DFT-r2SCAN run on orthorhombic Al₅P₃Sb₂ [Imm2], neutral native antimony interstitial, cell size N_atoms = 50 finished: maximum atomic displacement in the host lattice = 1.059 angstrom
DFT-r2SCAN run on tetragonal Ti₃GeO₈ [P4̄m2], neutral native oxygen interstitial, cell size N_atoms = 48 finished: maximum atomic displacement in the host lattice = 0.712 angstrom
DFT-r2SCAN run on orthorhombic Hg₇ZnTe₈ [Amm2], neutral native tellurium interstitial, cell size N_atoms = 32 (remark: doubtful: the cell, or its vacuum, may be too small for this result) finished: maximum atomic displacement in the host lattice = 1.692 angstrom
DFT-PBEsol run on ScSnF5 [C2/c], neutral Sc interstitial, 28-atom cell finished: maximum atomic displacement in the host lattice = 1.691 angstrom
rVV10 run on triclinic NaAgCl₆ [P1̄], neutral lithium interstitial defect, cell size N_atoms = 32 finished: maximum atomic displacement in the host lattice = 0.367 angstrom
DFT-r2SCAN run on trigonal RbKSn₂Bi₂ [P3m1], neutral native bismuth interstitial, cell size N_atoms = 24 finished: maximum atomic displacement in the host lattice = 1.702 angstrom
DFT-r2SCAN run on cubic Hf₂Pd [Fd3̄m], neutral palladium-on-hafnium antisite (14-fold site), cell size N_atoms = 24 finished: maximum atomic displacement in the host lattice = 0.078 angstrom
DFT-r2SCAN run on SrSi2-type barium disilicide, neutral potassium interstitial defect, cell size N_atoms = 24 finished: maximum atomic displacement in the host lattice = 0.580 angstrom
DFT-r2SCAN run on tetragonal Ta₃Cr [P4/mmm], neutral boron interstitial defect, cell size N_atoms = 32 finished: maximum atomic displacement in the host lattice = 0.308 angstrom
DFT-r2SCAN run on orthorhombic HfTi₃Ga₂ [Pmc2₁], neutral native titanium interstitial, cell size N_atoms = 24 finished: maximum atomic displacement in the host lattice = 1.050 angstrom
DFT-r2SCAN run on tetragonal TiNb₂Cu [P4mm], neutral hydrogen interstitial defect, cell size N_atoms = 32 finished: maximum atomic displacement in the host lattice = 0.091 angstrom
r2SCAN+D3(BJ) run on monoclinic HgC₄N₂H₄Br₂ [C2/m], neutral carbon-site vacancy, cell size N_atoms = 26 finished: maximum atomic displacement in the host lattice = 1.147 angstrom